First-principles data

Crystal	Space group	Theory	Vibrational free energy (50 K) [meV/atom]	Vibrational free energy (100 K) [meV/atom]	Vibrational free energy (200 K) [meV/atom]	Vibrational free energy (298 K) [meV/atom]	Vibrational free energy (600 K) [meV/atom]	Vibrational free energy (1000 K) [meV/atom]
hexagonal Ba3 Ga1 N3	P63/m, #176	DFT (r2SCAN)	40	36	17	-12	-141	-371